compound & symmetry & system & method & remark & result \\
\hline
Ba2AlTaO6 & Fm-3m & Ir substituting for Ta, 1 in 4 & r2SCAN & - & cell length a 7.957 Å; mean dopant-site bond length (CN = 6) 1.999 Å; volumetric strain based on volume per atom -0.618 % \\
Mg2ScZn & F-43m & neutral Mg vacancy (next to 4 Mg and 4 Zn), 32-atom cell, from the pure elements & PBEsol & doubtful & energy of formation 0.8 eV \\
Ba$_{2}$Se$_{3}$(110) surface & I4$_{1}$md & 6.4 Å thick film & HISS+SOC & - & calculated bandgap energy 2.3 eV \\
InN$_{3}$ScY & P2/m & neutral missing Y atom (VY), supercell size: 24 atoms, reference: pure elements & r2SCAN+D3(BJ) & - & energy of formation 9.7 eV \\
CeNbO4 & C2/c & - & PBEsol & - & D(E) averaged from about 0.4 eV below to about 0.4 eV above E$_{F}$ 1.348 states/eV per atom; spin polarisation in the vicinity of the Fermi level 71.12 %; largest single-site spin moment (m$_{max}$) 0.736 μ_B \\
Ag$_{2}$InSc & Fm$\bar{3}$m & Zn at the Ag position (ZnAg), 1 of 16 replaced & r2SCAN & - & D(E) averaged from about 0.4 eV below to about 0.4 eV above E$_{F}$ 0.347 states/eV per atom \\
CuPd$_{3}$Sr$_{2}$Zn$_{4}$ & P$\bar{4}$m2 & Au at the Zn position (AuZn) (site 3 of 3), with 12.5% gold & HSE06 & - & D(E) averaged from about 0.4 eV below to about 0.4 eV above E$_{F}$ 0.313 states/eV per atom \\
Sn$_{5}$SrTe$_{6}$ & C2/m & - & PBEsol & - & frequency of the lowest Γ-point optical mode (negative values denote imaginary frequencies) 35.76 cm^-1 \\
NiRh$_{4}$(0001) surface & R$\bar{3}$m & 10.7 Å thick film & PBEsol & - & mean NN distance 2.586 Å; film thickness measured between the outermost atomic centers 8.379 Å; minimum nearest-neighbour distance 2.549 Å \\
Ag$_{8}$Al(001) surface & I4/mmm & 6.1 Å thick film & r2SCAN & - & electron work function 4.3 eV \\
AlBIn$_{2}$P$_{4}$ & Amm2 & Ga at the Al position (GaAl), 1 of 4 replaced & HSE06 & - & calculated largest spacing between adjacent energy levels near the Fermi level 0.984 eV; calculated E$_{gap}$ (HOMO-LUMO) 0.984 eV \\
Ti2ZnN & P63/mmc & - & HSE06 & - & D(E) averaged from about 0.4 eV below to about 0.4 eV above E$_{F}$ 0.359 states/eV per atom \\